Ca₂Al₂Se₅ [P-3m1] by SevenNet-l3i5+D3(BJ) (machine-learned potential) → frequency of the lowest Γ-point optical mode (negative values denote imaginary frequencies) 40.98 1/cm